Computed values

Calculations on SnCoLiNaO4 in P2/m with HISS (remark: doubtful: the cell and its end members may not have kept one structure) yield a formation energy referenced to the P2/m phases of Na2CoSnO4 and Li2CoSnO4 of 37.36 meV per atom.